Simulation summary

Q: What does r2SCAN+rVV10 give for a surface Al atom (bonded to 3 N; 0.2 Å below the surface's top heavy atom; one of 6 alike) of bare AlN(10-10) surface?
A: The distance from Al to its nearest bonded N neighbour is 1.76 angstrom and the distance from Al to its farthest bonded N neighbor is 1.83 angstrom.